Within HSE06, tetragonal RhRuZr6 (I4/mmm, #139) (-2.4% biaxial strain in the (001) plane) is found to have a density of states N(E) averaged over approximately E_F ± 0.2 eV of 0.648 states/eV per atom, a total energy per atom referenced to zero strain of 15.57 meV per atom and a half-trace of the in-plane stress tensor (compression negative) of -5.243 GPa. Ir8Ag (I4/mmm) was studied in r²SCAN, where its density of states N(E) averaged over approximately E_F ± 0.2 eV equals 1.040 states/eV per atom. Within BEEF-vdW, orthorhombic Fe3Pd3Pt2 (Pmmm, #47) is found to have a density of states N(E) averaged over approximately E_F ± 0.2 eV of 0.754 states/eV per atom, a spin polarization P close to the Fermi level of -53.55 % and a highest spin moment of any atom of 3.161 μ_B. Within LDA, BaCu2SnGe (I4mm) (+2.4% biaxial strain in the (001) plane) is found to have a density of states N(E) averaged over approximately E_F ± 0.2 eV of 0.443 states/eV per atom. Within PBEsol, MnFe3 (P2/m) is found to have a density of states N(E) averaged over approximately E_F ± 0.2 eV of 1.077 states/eV per atom, an average band velocity magnitude at E_F of 2.754 10⁵ m/s, a spin polarization P close to the Fermi level of 42.96 % and a highest spin moment of any atom of 2.089 μ_B. Within HSE06, rhombohedral Cl6InTi (R-3, #148) is found to have a density of states N(E) averaged over approximately E_F ± 0.2 eV of 0.234 states/eV per atom, a G_Hill of 18.07 GPa, a modulus of elasticity (Hill average) of 42.08 GPa, a second-order elastic constant C11 of 38.75 GPa, a second-order elastic constant C12 of 1.79 GPa and a second-order elastic constant C13 of 15.68 GPa. tetragonal GeSi3Sr2Zn4 (P-4m2, #115) was studied in sX-LDA, where its density of states N(E) averaged over approximately E_F ± 0.2 eV equals 0.173 states/eV per atom. Within GW (G0W0@PBE), rhombohedral ordered Al0.5Ga0.5 (R-3m, #166) (-1.5% biaxial strain in the (0001) plane) is found to have a density of states N(E) averaged over approximately E_F ± 0.2 eV of 0.368 states/eV per atom and an average band velocity magnitude at E_F of 14.65 10⁵ m/s. Ru3Ni (I4/mmm) (at 2 GPa) was studied in r²SCAN, where its density of states N(E) averaged over approximately E_F ± 0.2 eV equals 1.319 states/eV per atom and its average band velocity magnitude at E_F equals 3.434 10⁵ m/s. Within PBEsol, orthorhombic CGe2Si2 (Imm2, #44) is found to have a density of states N(E) averaged over approximately E_F ± 0.2 eV of 0.126 states/eV per atom. Within r²SCAN, monoclinic Cu2S3SeV (Cm, #8) is found to have a density of states N(E) averaged over approximately E_F ± 0.2 eV of 0.696 states/eV per atom. SnZrS3Te (P3m1) was studied in rev-vdW-DF2, where its density of states N(E) averaged over approximately E_F ± 0.2 eV equals 0.327 states/eV per atom. tetragonal AuIr3Y4 (P4/mmm, #123) (at 6 GPa) was studied in vdW-DF (remark: doubtful), where its density of states N(E) averaged over approximately E_F ± 0.2 eV equals 0.424 states/eV per atom. tetragonal Cu3Nb (I4/mmm, #139) (on the lattice of NbPd3) was studied in r²SCAN, where its density of states N(E) averaged over approximately E_F ± 0.2 eV equals 0.876 states/eV per atom and its average band velocity magnitude at E_F equals 2.852 10⁵ m/s. ZnHg2SSe2 (P3m1) was studied in MS-PBEl, where its density of states N(E) averaged over approximately E_F ± 0.2 eV equals 0.442 states/eV per atom. trigonal SeTeZr (P3m1, #156) (+2.4% biaxial strain in the (0001) plane) was studied in r²SCAN+rVV10, where its density of states N(E) averaged over approximately E_F ± 0.2 eV equals 0.172 states/eV per atom, its total energy per atom referenced to zero strain equals 8.780 meV per atom and its half-trace of the in-plane stress tensor (compression negative) equals 2.217 GPa. CoIr3Ga4 (Im-3m) was studied in r²SCAN, where its density of states N(E) averaged over approximately E_F ± 0.2 eV equals 0.271 states/eV per atom, its spin polarization P close to the Fermi level equals 34.05 % and its highest spin moment of any atom equals 1.231 μ_B. Within PBEsol, tetragonal O4Sr2Ta (I4/mmm, #139) (+3% uniaxial strain along [100]) is found to have a density of states N(E) averaged over approximately E_F ± 0.2 eV of 0.345 states/eV per atom, a total energy per atom referenced to zero strain of 9.833 meV per atom and a uniaxial stress (tension positive) of 7.206 GPa. tetragonal BaCu2InS4 (I-42m, #121) was studied in AM05, where its density of states N(E) averaged over approximately E_F ± 0.2 eV equals 0.420 states/eV per atom. V4Mo3 (I4/mmm) was studied in N12, where its density of states N(E) averaged over approximately E_F ± 0.2 eV equals 0.959 states/eV per atom. Within vdW-DF, cubic CGaTi3 (Pm-3m, #221) (+3% biaxial strain in the (001) plane, other dimensions held) is found to have a density of states N(E) averaged over approximately E_F ± 0.2 eV of 0.778 states/eV per atom, a total energy per atom referenced to zero strain of 27.91 meV per atom and a half-trace of the in-plane stress tensor (compression negative) of 9.116 GPa. Within r²SCAN+D3(BJ), monoclinic NbS3SeTe2W2 (Cm, #8) is found to have a density of states N(E) averaged over approximately E_F ± 0.2 eV of 0.345 states/eV per atom. orthorhombic Ga5Ru2Sr (Immm, #71) (+1.5% shear strain between [010] and [100]) was studied in PBEsol, where its density of states N(E) averaged over approximately E_F ± 0.2 eV equals 0.495 states/eV per atom, its total energy per atom referenced to zero strain equals 0.615 meV per atom and its shearing stress equals 0.714 GPa. Within r²SCAN, hexagonal InN2PbTi4 (P-6m2, #187) (-2.4% biaxial strain in the (0001) plane) is found to have a density of states N(E) averaged over approximately E_F ± 0.2 eV of 0.623 states/eV per atom, a total energy per atom referenced to zero strain of 8.969 meV per atom and a half-trace of the in-plane stress tensor (compression negative) of -2.761 GPa.